## Fe5Ni (No. 65)
DFT (PBE) results
longest center-to-vertex distance in the Ni coordination polyhedron: 2.488 Å

## Fe3CoNi2 (C2/m), +1% uniaxial strain along [001]
DFT (PBE) results
longest center-to-vertex distance in the Ni coordination polyhedron: 2.559 Å
average transverse strain: -0.314 %

## Ge4Ni2PdPt (No. 6), -3% uniaxial strain along [001]
DFT (PBE) results
longest center-to-vertex distance in the Ni coordination polyhedron: 2.965 Å
average transverse strain: 1.046 %

## NiPdSi2 (No. 31)
DFT (PBEsol) results
longest center-to-vertex distance in the Ni coordination polyhedron: 2.802 Å